HfCl4···PH3 precursor complex on the gas-phase protolysis pathway to Hf(PH2)Cl3 + HCl, singlet by ωB97X-D3(BJ) => scissile Hf–Cl bond distance 2.35 Å, Hf–Cl Mayer BO (bond cleaved in the reaction) 1.07, scissile H–P bond distance 1.41 Å, H–P Mayer BO (bond cleaved in the reaction) 0.96, distance between the Hf and P atoms that become bonded in the reaction 2.79 Å, Hf-P MBO (bond formed on reaction) 0.45